Simulation summary

[HSE06+D3(BJ)] Mo₃WSe₇Te (space group Pm), V_Mo⁰ defect (next to 4 Se and 2 Te), calculated in a cell of 24 atoms: computed gap between the highest occupied and lowest unoccupied levels = 0.000 eV
[PBEsol] Rh3Cu (space group P-6m2), neutral Rh vacancy (next to 3 Cu and 9 Rh), 36-atom cell (remark: doubtful: the average over energy may be far from the value at the Fermi level itself, and can even change the other way): N(E) within ~0.4 eV of E_F = 1.437 states/eV per atom
[r²SCAN+SOC] Rh2ZnIn5 (space group P42/m), neutral In vacancy (2-fold site), 32-atom cell, from the pure elements (remark: doubtful: it includes the strain energy of another functional's geometry): E_f = 1.35 eV
[r2SCAN] Sr3Pd4Bi2Sb2 (space group P-3m1), Sn substituting for Sb, 16.7% Sn: a = 4.769 Å, unit-cell parameter c = 14.48 Å, average distance from the dopant site to its 10 nearest neighbors = 3.202 Å, relative change in mean atomic volume = 0.811 %